First-principles data

a-SiO2 with 4.1 surface OH sites per nm², band of the antisymmetric C-H stretch of CH3 bonded to C (4 modes per cell) at the reacting site before the step O-H* + (O)2Hf(NEtMe)2* → (O)3Hf(NEtMe)* + HNEtMe (earlier: Hf(NEtMe)4 binds at O-H and loses NEtMe as HNEtMe, then the grafted group loses NEtMe as HNEtMe to another O-H), cell area 1.5 nm² by r2SCAN+rVV10 (remark: such values missed their lab check in r2SCAN+rVV10; one small patch, and a learned potential made the glass) → intensity-weighted harmonic frequency ΣI_iω_i/ΣI_i 3100 1/cm, ν_anh (Morse estimate) 2972 1/cm, harmonic wavenumber after deuteration (H → D) 2294 1/cm